Simulation summary

- Ni2SbTe (P-3m1): r2SCAN+rVV10 width of the hyperbolic frequency range 0.00 eV, mean ε2 over 800–2500 nm (interband only, no Drude term) 41
- SrPd2GeSb (P4/nmm): r2SCAN width of the hyperbolic frequency range 0.00 eV, mean ε2 over 800–2500 nm (interband only, no Drude term) 30
- ScPt2Zn2Ga2 (R-3m): r2SCAN width of the hyperbolic frequency range 0.00 eV, mean ε2 over 800–2500 nm (interband only, no Drude term) 31
- Ca3PdSn3Ge2 (P-62m): r2SCAN width of the hyperbolic frequency range 0.00 eV, mean ε2 over 800–2500 nm (interband only, no Drude term) 27
- ordered In0.75Ga0.25 (Pmmn): r2SCAN width of the hyperbolic frequency range 0.00 eV, mean ε2 over 800–2500 nm (interband only, no Drude term) 88
- Ni2IrZn (Cmmm): r2SCAN width of the hyperbolic frequency range 0.00 eV, mean ε2 over 800–2500 nm (interband only, no Drude term) 47
- Ba2Pd4InGe (P-3m1): r2SCAN width of the hyperbolic frequency range 0.47 eV, mean ε2 over 800–2500 nm (interband only, no Drude term) 14
- BaAu4Sn (C2/m): r2SCAN width of the hyperbolic frequency range 0.00 eV, mean ε2 over 800–2500 nm (interband only, no Drude term) 42